With r²SCAN+rVV10, we obtain for Mo2VSe2Te4 [P3m1] (under biaxial strain of +2% in the (0001) plane) a calculated electronic band gap of 0.00 eV.
With HSE06 hybrid DFT, we obtain for Mg3CdZnSeTe4 [Cm] a calculated electronic band gap of 2.20 eV.
Calculations on B4PAsSb2 [Amm2] with GLLB-SC yield a calculated electronic band gap of 1.01 eV.
Calculations on W2VSe4Te2 [P3m1] with vdW-DF-cx yield a calculated electronic band gap of 0.00 eV.
With r²SCANh, we obtain for C10H22Cl4Se2Sn [C2/c] (at a pressure of 1 GPa) a calculated electronic band gap of 3.96 eV.
With DD-r²SCANH, we obtain for Ba3As2S8 [P-3m1] a calculated electronic band gap of 2.73 eV.
With HSE06+D3, we obtain for Sc2H2ClBr3 [P3m1] a calculated electronic band gap of 3.78 eV.
Calculations on ordered AlP0.75As0.25 [R3m] with DD-RSH-CAM yield a calculated electronic band gap of 2.34 eV.